Calculated properties

compound; space group; case; theory; outward displacement of the outermost Cu atoms relative to the slab centre [Å]; outward displacement of the outermost Ir atoms relative to the slab centre [Å]; outward displacement of the outermost Zn atoms relative to the slab centre [Å]
IrCuZn₂; P4/mmm; (111) slab, terminated by IrCuZn₂ over IrCuZn₂; DFT (r2SCAN); -0.01; -0.17; 0.13